DFT results

La3BC2Br2 [Pnma] by r2SCAN → band center ε_2p − EF of occupied C states -3.27 eV, per-atom electron population of the occupied Br(4p) states 5.3, band center ε_4p − EF of occupied Br states -5.43 eV
CmCuZnP2 [P3m1] by r2SCAN → band center ε_3d − EF of occupied Zn states -8.25 eV, per-atom electron population of the occupied P(3p) states 4.2, band center ε_3p − EF of occupied P states -3.89 eV
As4Rh6Yb [P-6m2] by r2SCAN → band center ε_4s − EF of occupied As states -12.53 eV, per-atom electron population of the occupied As(4p) states 3.3, band center ε_4p − EF of occupied As states -5.09 eV
La2SSb [R-3m] by r2SCAN+rVV10 → band center ε_5p − EF of occupied Sb states -2.26 eV, per-atom electron population of the occupied S(3p) states 4.6, band center ε_3p − EF of occupied S states -4.46 eV
AsBiC2Zr4 [P-6m2] by r2SCAN → band center ε_6p − EF of occupied Bi states -3.49 eV, per-atom electron population of the occupied As(4s) states 1.5, band center ε_4s − EF of occupied As states -10.84 eV, per-atom electron population of the occupied As(4p) states 3.8, band center ε_4p − EF of occupied As states -2.81 eV
SbSmTe [P4/nmm] by r2SCAN+rVV10 → band center ε_5s − EF of occupied Te states -10.70 eV, per-atom electron population of the occupied Te(5p) states 4.5, band center ε_5p − EF of occupied Te states -2.30 eV
CsMnS3Zr [Cmcm] by r2SCAN+rVV10 → band center ε_3p − EF of occupied S states -4.23 eV
AgMnP2Se6 [C2] by r2SCAN+rVV10 → band center ε_4p − EF of occupied Se states -3.12 eV